formula & system & theory & minimum adsorbate–surface C–Ru distance [Å] & intramolecular C–H bond length of the adsorbed species [Å] \\
\hline
CH$_3$* on Ru(0001) with C5H5 preadsorbed at 1.9 nm⁻² & in-plane cell area 1.59 nm² & rev-vdW-DF2 & 2.29 & 1.12 \\